Computed values

* C10H18OS4 (P2_1): r2SCAN+rVV10 electron density-of-states effective mass 8.4 mₑ, conduction-band effective DOS at 300 K 6.1e+20 per cm³, energy offset of the second conduction band from the first 0.00 eV, m_h* 10 mₑ, m_dh* 7.4 mₑ, effective density of states at the valence band edge at 300 K 5.1e+20 per cm³